Q: What does rev-vdW-DF2 give for Si2H6 on Co/Si-terminated CoSi(100) + 3.2 Me-amd/nm² precoverage (1.56 nm² cell, Me-amd: N,N'-dimethylacetamidinate) (remark: it may split as it lands; the layer has a lower arrangement that the search missed)?
A: The shortest adsorbate-to-substrate Si–Co bond distance is 2.26 angstrom, the shortest bond from adsorbate Si to surface Si is 2.49 angstrom, the shortest adsorbate-to-substrate H–Co bond distance is 1.51 angstrom, the longest intra-adsorbate Si-H bond length is 1.78 angstrom and the silicon–silicon bond length in the adsorbate is 2.56 angstrom.